Simulation summary

| formula | symmetry | case | theory | mean outward displacement of first-shell atoms from the defect site [Å] | largest atomic shift in the host crystal [Å] |
|---|---|---|---|---|---|
| SnGe3Si2N8 | Pm | neutral germanium vacancy (V_Ge) (site 2 of 3), 28 atoms/cell | GGA-PBEsol | -0.084 | 0.248 |
| MgCuAl2 | Cmcm | neutral Mg vacancy, 32-atom cell | r²SCAN | -0.022 | 0.066 |
| Zr2V2GeSi | P4mm | neutral Ge-on-Zr antisite (5-fold site), 24-atom cell | GGA-PBEsol | 0.028 | 0.178 |
| InAl5N6 | R3 | neutral aluminum vacancy (V_Al) (site 1 of 3), 24 atoms/cell | r²SCAN | 0.291 | 0.365 |